AgVO8I2 (space group Pccn)
functional: revPBE
remark: it relaxed far from the starting structure
volume: 18.2 Å³/atom

ZrSeS (space group P3m1)
functional: r2SCAN+D3
lattice constant a: 3.728 Å
lattice constant c: 6.014 Å

TlCl (space group Pm-3m)
functional: optB88-vdW
isotropic shear modulus: 11.3 GPa
isotropic Young's modulus: 29.9 GPa
isotropic Poisson's ratio: 0.322
elastic constant C11: 46.6 GPa
elastic constant C12: 18.8 GPa
elastic constant C13: 18.8 GPa
measured: shear modulus 9 GPa, Young's modulus 24 GPa, Poisson's ratio 0.33 (CsCl type, 300 K, Hill average from single-crystal constants, ultrasonic pulse), C11 40.1 GPa (single crystal), C12 15.3 GPa (single crystal)

willemite (Zn2SiO4)
functional: HSEsol
lattice constant a: 13.867 Å
lattice constant c: 9.235 Å
measured: a = 13.94, c = 9.31 Å (willemite)

FeCaSi2O6 (space group C2/c)
functional: r2SCAN meta-GGA
spin moment of Fe: 3.43 μB